Computed values

Within r2SCAN meta-GGA, α-Ta2C (P-3m1) is found to have a shear modulus of elasticity of 149 GPa and an elastic modulus of 378 GPa.
Within r2SCAN meta-GGA, Ti2Ga2O7 (P2/m, monoclinic) is found to have a shear modulus of elasticity of 88 GPa and an elastic modulus of 229 GPa.
Within r2SCAN meta-GGA, HfY4C9 (I4/mmm, tetragonal) is found to have a shear modulus of elasticity of 54 GPa and an elastic modulus of 143 GPa.
CsBaZnBO4H4F4 (I-4, tetragonal) was studied in r2SCAN meta-GGA, where its shear modulus of elasticity equals 12 GPa and its elastic modulus equals 32 GPa.
InSc3O (Pm-3m, cubic) was studied in r2SCAN meta-GGA, where its shear modulus of elasticity equals 68 GPa and its elastic modulus equals 168 GPa.
ZrLa2O5 (Pnma, orthorhombic) was studied in r2SCAN meta-GGA, where its shear modulus of elasticity equals 62 GPa and its elastic modulus equals 163 GPa.
Within r2SCAN meta-GGA, dihafnium silicide (P6_222, hexagonal) is found to have a shear modulus of elasticity of 106 GPa and an elastic modulus of 256 GPa.
Ti2Ge (P-62m, hexagonal) was studied in r2SCAN meta-GGA, where its shear modulus of elasticity equals 81 GPa and its elastic modulus equals 204 GPa.
Experiment gives NiCo (fcc, Fm-3m) a shear modulus of 69.6 GPa and a Young's modulus of 183.4 GPa (tensile test). Within r2SCAN meta-GGA, L10 NiCo is found to have a shear modulus of elasticity of 91 GPa and an elastic modulus of 240 GPa.
Ta2Hf (I4/mmm, tetragonal) was studied in r2SCAN meta-GGA, where its shear modulus of elasticity equals 57 GPa and its elastic modulus equals 153 GPa.
Os4YGe2 (P4_2/mnm, tetragonal) was studied in DFT (PBEsol), where its shear modulus of elasticity equals 101 GPa and its elastic modulus equals 266 GPa.
TiVO3 (R-3) was studied in r2SCAN meta-GGA, where its shear modulus of elasticity equals 90 GPa and its elastic modulus equals 236 GPa.
Sr3Ta4O12 (Im-3) was studied in r2SCAN meta-GGA, where its shear modulus of elasticity equals 111 GPa and its elastic modulus equals 280 GPa.
tungsten hemiboride (I4/mcm, tetragonal) was studied in DFT (PBEsol), where its shear modulus of elasticity equals 168 GPa and its elastic modulus equals 434 GPa.
Experiment gives InAs (F-43m) a shear modulus of 30.5 GPa (isotropic average) and a Young's modulus of 76 GPa (polycrystal). Within r2SCAN meta-GGA, NaCl-type indium monoarsenide is found to have a shear modulus of elasticity of 33 GPa and an elastic modulus of 86 GPa.
Ta2CuNa3Sb2O12 (P4_2/n, tetragonal) was studied in r2SCAN meta-GGA, where its shear modulus of elasticity equals 106 GPa and its elastic modulus equals 262 GPa.